compound	space group	case	functional	remark	result	expt.
LiAuS2	C2/m	(100) surface, 13.4 Å film	DFT (PBEsol)	-	VBM depth below vacuum 5.72 eV	-
SrTiP2O8	C2/c	-	DFT (r2SCAN)	-	computed widest DOS gap near the Fermi level E_F 3.224 eV; computed HOMO-LUMO gap 3.224 eV	SrTiP2O8 (phase not stated): optical gap = 3.6 eV (UV absorption edge, UV-Vis absorption)
V3Mo2(11-20) surface	R-3m, No. 166	8.5 Å film	DFT (r2SCAN)	-	nearest-neighbor distance averaged over all atoms 2.529 Å; slab thickness d between the centres of the outermost atoms 6.291 Å; min. internuclear distance 2.508 Å	-
SrZn2InGa(100) surface	I4mm, No. 107	8.8 Å film	BEEF-vdW	doubtful: it includes the strain energy of another functional's geometry	γ_surf 0.74 J/m²	-
2H-VSe2	-	2D slab, 2 layers	r2SCAN+D3(BJ)-ATM	-	EA 5.28 eV	-
ordered NiGe0.25Si0.75	Pmn21, No. 31	-	SevenNet-l3i5 (machine-learned potential)	-	bulk modulus B 173 GPa	-
Ta3MoC2	P3m1	N substituting for C (next to 3 Mo and 3 Ta), 1 in 8	DFT (PBEsol)	-	density of electronic states g(E) within roughly 0.4 eV on either side of the Fermi level 0.354 states/eV per atom	-
Au2Cu(10-10) surface	P-62m, No. 189	6.5 Å film	DFT (r2SCAN)	-	nearest-neighbor distance averaged over all atoms 2.652 Å; slab thickness d between the centres of the outermost atoms 4.759 Å; min. internuclear distance 2.584 Å	-
Ba2SrNBi	P4/mmm, No. 123	neutral strontium vacancy, 30-atom cell, from the pure elements	PBEsol+D3(BJ)	doubtful: it includes the strain energy of another functional's geometry	defect formation enthalpy ΔH_f 3.10 eV	-
ZrCuGa	Pnma	(010) surface, 6.2 Å film	hybrid DFT (HSE06)	-	electron work function 4.36 eV	-
NbRu5	Cmmm, No. 65	-	PET-OMat-S (machine-learned potential)	without LO-TO splitting	highest phonon wavenumber at q = 0 (without LO–TO splitting) 222 cm⁻¹	-
HfGeO4	I41/a	W substituting for Ge, 1 in 4	optB86b-vdW	-	total spin moment per cell 2.001 μ_B; highest spin moment of any atom 1.530 μ_B	-